Formula & System & Theory & Longest O-H bond length within the adsorbate [Å] \\
\hline
H2O adsorbed on Si-terminated IrSi(011) (axes b < a < c) precovered with 5.1 OH per nm² & 1.57 nm² cell & rev-vdW-DF2 & 0.99 \\